Calculated properties

At the DD-PBE0 on HSE06 geometries level, P on Si's site next to a vacancy of N in beta-Si3N4 (P63/m) (charge -1, spin 1/2, on the N site with 3 Si at a mean 1.74 Å, about C1 symmetry, nucleus: N with 3 Si at 1.72 to 1.81 Å, 3.3 Å from the atom with the most spin) (remark: this charge is never the stable one) shows an isotropic hyperfine parameter A_iso of ¹⁴N of 31.7 MHz, a nitrogen-14 anisotropic hyperfine parameter (A∥ − a)/2 of 1.57 MHz, a ¹⁴N nuclear quadrupole coupling constant of -2.28 MHz and an integrated spin magnetization in the atom's Voronoi volume of 0.047 electrons.